First-principles data

crystal  symmetry  system  functional  lattice constant a [Å]  lattice constant c [Å]  density [g/cm³]  mean distance to the nearest neighbour [Å]  shortest distance from N to its first shell of neighbours [Å]  longest distance from N to its first shell of neighbours [Å]
Mg2GeSiN4  I-4  at 10 GPa  PBEsol  4.610  7.959  4.033  1.826  1.735  2.054